Computed values

DFT-PBE predicts that Ga₅AlSb₄As₂ (C2) has an energy of formation of -0.22 eV per atom.
vdW-DF-cx gives a sheet of CaH2O2 (P-3m1) (2 layers) a cleavage energy of 0.55 J/m².
rev-vdW-DF2 gives an As substitutional on S (next to 3 Cr) in WCrS₂Se₂ (P3m1) (1 of 8 replaced) a substitution energy of 1.47 eV.
SevenNet-l3i5+D3(BJ) (machine-learned potential) predicts that a (112̄0) slab of ZnZrO₃ (R3c) (slab thickness = 7.9 Å) has a surface energy of 1.36 J/m².
RPBE gives a neutral O vacancy (site 3 of 8) in MgZn7O8 (Pm) (32-atom cell) a calculated widest gap near the Fermi level of 1.700 eV and a calculated gap between filled and empty levels of 1.700 eV.
DFT-PBEsol predicts that TiAlGa₂O₆ (R3) has an energy of formation of -2.41 eV per atom.
DFT-PBEsol predicts that a (010) slab of Nb₂O₅ (Pmmn) (slab thickness = 12.9 Å) has an electron affinity of 4.63 eV. When Nb2O5 (phase not stated) is measured, the electron affinity is 4.25 eV (from conduction band minimum versus vacuum).
PBE+D3(BJ) gives a neutral vacancy on the Al sublattice (site 5 of 5) in Al₅N₂PAs₂ (R3m) (30-site supercell, all Δμ = 0 relative to the elemental phases) (remark: doubtful: it includes the strain energy of another functional's geometry) a defect formation energy of 2.58 eV.
TPSS gives a Sb substitutional on S (site 1 of 5) in ZnS (Cm) (1 of 15 replaced) (remark: doubtful: the moment doesn't fit the electron count, so bands are partly filled on this k-mesh) a net spin moment of the cell of 0.750 μB and a largest spin moment on one atom of 0.174 μB.
DFT-PBE gives MnFeV2O7 (C2) a lattice constant a of 6.395 Å, a lattice constant b of 8.690 Å and a lattice constant c of 5.040 Å.
DFT-PBEsol gives BeGeP₂ (I4̄2d) a lattice constant a of 5.180 Å and a lattice constant c of 10.37 Å.
DFT-PBE predicts that In₂GaTe₃ (Immm) has a lowest optical phonon at the zone centre (negative if imaginary) of 32.75 cm⁻¹.
RPBE predicts that a N substitutional on O (next to 3 Mg and 1 Zn) in MgZn₂O₃ (P3m1) (16.7% N doping) has a net spin moment of the cell of 0.958 μB and a largest spin moment on one atom of 0.325 μB.
DFT-r2SCAN predicts that a (110) slab of NaCl-type NaH (slab thickness = 6.8 Å) has a surface energy of 0.52 J/m².
DFT-PBE predicts that ordered CoGe₀.₅Si₀.₅ (C2/m) has a shortest distance between two atoms of 2.306 Å.
DFT-PBEsol predicts that YRu₃Si₂ (P6/mmm) has a density of states within about 0.4 eV of the Fermi level of 0.815 states/eV per atom.